{"formula": "a single V adatom on monolayer MoS2", "xc": "r2SCAN+rVV10", "nearest S neighbor distance in the transition-state geometry of the most favorable hop [Å]": 2.30, "hTS of the easiest hop (zero at the clean surface's outermost atom) [Å]": 1.57, "net atomic charge from Bader analysis at the saddle of the easiest hop [e]": 0.85, "adatom spin moment magnitude (Hirshfeld) at the lowest-barrier hopping saddle point [μB]": 3.55}